## Cu2AlSn [P-6m2], neutral Cu on the Sn site, 32-atom host supercell
PBEsol results
DOS near E_F (about ±0.4 eV): 0.372 states/eV per atom

## Ba2SrSn3O9 [P-3m1]
mBJ results
calculated widest band gap in the vicinity of the Fermi level: 2.381 eV
calculated HOMO-LUMO energy gap ΔE_HL: 2.381 eV

## BeZrB, (11-20) slab, ~8 Å thick, indexed on the ordered crystal's axes, outermost Be replaced by Ti
PBEsol results
⟨d_NN⟩: 2.111 Å
separation of the outermost nuclei along the surface normal: 7.821 Å
nearest-neighbour distance from a substitution site to the rest of the slab: 2.072 Å

## WMo3STe7 [Pm], neutral Te monovacancy (site 4 of 7), 48-atom host supercell
r2SCAN results
DOS near E_F (about ±0.4 eV): 0.314 states/eV per atom

## SiSn [I-4m2], B substituting for Si (next to 4 Si), doped with 6.67% boron
r2SCAN results
a-axis lattice constant: 4.145 Å
unit-cell parameter c: 18.27 Å
avg. dopant–NN distance (4 neighbors): 2.135 Å
volumetric strain based on volume per atom: -2.841 %

## Pt2Se3Te [P3m1], two-dimensional crystal, thickness of 2 layers
PW91 results
DOS near E_F (about ±0.2 eV): 0.266 states/eV per atom

## TiSnSe4 (110) [Imma], slab thickness = 5.2 Å
MACE-MPA-0 (machine-learned potential) results
specific surface energy: 0.18 J/m²

## NaTi2O3 [P-3m1], F substituting for O (6-fold site), doped with 8.33% fluorine
PBE results
DOS near E_F (about ±0.4 eV): 0.422 states/eV per atom

## Mo3IrO8 [P2/m]
r2SCAN results
remark: doubtful: two programs disagree under PBEsol
DOS near E_F (about ±0.4 eV): 0.258 states/eV per atom
near-E_F spin polarization: 93.10 %
highest spin magnetic moment among all atomic sites: 1.825 Bohr magnetons

## Al3GaO6 [Cm], Ge substituting for Ga, 1/4 substitution
r2SCAN results
remark: doubtful: it includes the strain energy of another functional's geometry
energy of substitution: 3.28 eV

## CdI2-type hafnium disulfide, two-dimensional crystal, thickness of 3 layers
HSE06@PBE results
calculated E_g^dir: 2.984 eV

## GaAl2PAs2 [P3m1], Te substituting for As (next to 4 Al), 1/8 substitution
LDA results
calculated widest band gap in the vicinity of the Fermi level: 0.978 eV
calculated HOMO-LUMO energy gap ΔE_HL: 0.000 eV

## MgZrNi2In [Cmmm]
PET-OMat-S (machine-learned potential) results
E_f: -0.31 eV per atom

## GaAlO3 [R32]
LDA results
conduction-band effective mass: 0.34 m_e

## TaNbMo3 [R3m]
PBE results
V/N: 16.7 Å3/atom

## L11 NiCu [R-3m], (11-20) surface, 7.5 Å film
EAM (force field) results
specific surface energy: 2.78 J/m²